Simulation summary

Compound & Symmetry & Case & Theory & Remark & Phonon frequency (below which 50% of the heat is carried) [THz] & Phonon mean free path (below which 50% of the heat is carried) [nm] \\
\hline
MgO & - & Zr atom occupying a Mg lattice site, q = +1, 1 unpaired spin, defect density 1e20 cm⁻³, RTA at 300 K without phonon-carrier scattering & PBEsol (partly with r²SCAN force constants) + T-matrix and Boltzmann transport & the same calculation in r2SCAN missed its lab check on dopants that give free carriers; the defect's scattering is probably a little low; leaves out scattering by the defect's spin or reorientation; sensitive to a small gap between the defect's levels & 6.1 & 22 \\
zinc-blende InAs & F-43m & W on In's site, charge +1, 2 unpaired electrons, no free-carrier scattering, 1e20 defects/cm³, 300 K, relaxation-time approximation & r²SCAN + T-matrix and Boltzmann transport & this method missed its lab check on dopants that give free carriers; the defect's scattering is probably a little low; leaves out scattering by the defect's spin or reorientation; the host's gap nearly or wholly closes in this functional & 0.99 & 370 \\